Formula & Space group & Case & Method & Remark & Result \\
\hline
LiBa$_2$AgBr$_6$ & R3 & - & MACE-MPA-0 (machine-learned potential) & - & average volume per atom 34.2 Å³/atom \\
Ga$_4$Al$_3$PAs$_6$ & R3m & -1.5% uniaxial strain along [0001] & HSE06 & - & calculated band-gap energy 1.75 eV \\
RuPdSi2 & P4/mmm & - & HSE06 & - & D(E) averaged from about 0.2 eV below to about 0.2 eV above E$_F$ 0.257 states/eV per atom; mean carrier speed at the Fermi energy 7.441 10⁵ m/s \\
AlGa2NAs2 & Imm2 & - & r2SCAN+D3(BJ)-ATM & - & average volume per atom 17.9 Å³/atom \\
Ni$_3$InAl$_2$ & P4/mmm & - & SCAN+rVV10 & - & D(E) averaged from about 0.2 eV below to about 0.2 eV above E$_F$ 0.346 states/eV per atom \\
In3Al2PAs4 & R3m & - & PET-MAD-S 1.6 (machine-learned potential) & without LO-TO splitting & highest optical phonon frequency at Γ 373 cm^-1 \\
BaEu$_4$Sc & P4/mmm & - & PET-OMat-S (machine-learned potential) & - & compression modulus 14 GPa \\
LaCo$_2$In$_2$B & P4/mmm & - & HSE06 & doubtful & minimum optical phonon frequency ω$_{min}$ at the Γ point (imaginary modes negative) 71.38 cm^-1 \\
Ag$_2$Ga$_2$SSe$_3$ & C2 & -0.8% biaxial strain in the (001) plane & HSE06 & - & average volume per atom 24.1 Å³/atom \\
MnAg$_2$ & P4/nmm & on the lattice of TiAg2 & r2SCAN & - & total magnetic moment per atom 1.33 μB per atom \\
CoNi8 & I4/mmm & - & PBEsol & - & isotropic aggregate V$_S$ 3.491 km/s; Debye temperature from elastic wave velocities 531.4 K \\
TaAl$_2$F$_8$ & C2/m & - & r2SCAN+rVV10 & - & average volume per atom 15.7 Å³/atom \\